## In3Al2As3Sb2 (R3m), -1.5% biaxial strain in the (10-10) plane
r²SCAN results
energy relative to the unstrained structure: 4.480 meV atom⁻¹
direction-averaged in-plane stress σip (positive for tension): -1.696 GPa

## InGaAl4P6 (P3m1, no. 156)
GGA-PBEsol results
remark: without LO-TO splitting
maximum zone-center phonon frequency (no LO-TO splitting): 468 1/cm

## Li2CrInO4 (C2/m, no. 12)
r²SCAN results
net spin moment: 0.00 μB per atom

## ordered LaTe0.5S0.5 (R-3m, no. 166)
GGA-PBEsol results
lowest ω_opt(Γ) (< 0 if imaginary): 108.7 1/cm
phonon contribution to the basal-plane electrical resistivity at 300 K: 27.49 uOhm cm
c-axis resistivity due to electron-phonon scattering at 300 K: 120.1 uOhm cm
electron-phonon coupling strength λ: 0.177
electron mean free path at 300 K: 10.90 nm

## SrHfO3 (Cmcm, no. 63), +3% (010) biaxial strain
DD-r²SCANH results
computed band gap: 6.40 eV
expt.: unstrained SrHfO3 (cubic perovskite, Pm-3m): band gap 6.1 eV

## Mg2La3Ag (P4/mmm, no. 123)
HSE results
remark: without LO-TO splitting
maximum zone-center phonon frequency (no LO-TO splitting): 204 1/cm

## HfTa2VC2 (Pm, no. 6), lattice parameters set to TiTa2VC2 values
rev-vdW-DF2 results
DOS near EF (about ±0.2 eV): 0.407 states/eV per atom

## Li7O2I3 (I4/mmm, no. 139)
GGA-PBEsol results
computed band gap: 4.05 eV